Calculated properties

## Cu2HgSnTe4 (#42)
DFT-HSE06 results
theoretical band-gap energy: 0.37 eV

## YPd2Si2, (100) thin film, thickness ≈ 8 Å, Au substituted for the outermost Pd
DFT-PBEsol results
theoretical band-gap energy: 0.00 eV

## ordered MgS0.2Se0.8 (#82)
DFT-HSE06 results
theoretical band-gap energy: 3.78 eV

## TiV5 (#12), (110) surface plane, 7.3 Å slab
DFT-HSE06 results
theoretical band-gap energy: 0.00 eV

## Ni6InPdSn3Sb (#25)
PBEsol+DMFT results
theoretical band-gap energy: 0.00 eV

## ordered Mg2.5Zn0.5Ga2 (#123), (110) surface plane, 4.7 Å slab
DFT (LDA) results
theoretical band-gap energy: 0.00 eV

## ordered Mg0.5Cd0.5Te (#160), (11-20) surface plane, 6.9 Å slab
DFT-HSE06 results
theoretical band-gap energy: 2.71 eV

## Ti6WAl5 (#65), (010) surface plane, 6.2 Å slab
vdW-DF2 results
theoretical band-gap energy: 0.00 eV

## AgIn4 (#87), (110) surface plane, 19.5 Å slab
DFT-HSE06 results
theoretical band-gap energy: 0.00 eV

## Y3Sc2InN6 (Cmmm), (010) surface, 7.1 Å film
DFT-HSE06 results
theoretical band-gap energy: 2.19 eV

## RuCo2PtAl4 (P4/mmm)
MVS results
theoretical band-gap energy: 0.00 eV

## Ta5Mo4Co, (110) film, about 9 Å thick, with Pt for the outermost Co
DFT-HSE06 results
theoretical band-gap energy: 0.00 eV

## VMo4Ir5 (#123), (101) surface plane, 10.8 Å slab
HISS results
theoretical band-gap energy: 0.00 eV

## MgMnAu2 (#123)
DFT-HSE06 results
theoretical band-gap energy: 0.00 eV

## LaPdGeN (#129)
DFT-HSE06 results
theoretical band-gap energy: 0.00 eV

## PoHgSe2 (#12)
HSEsol results
theoretical band-gap energy: 0.85 eV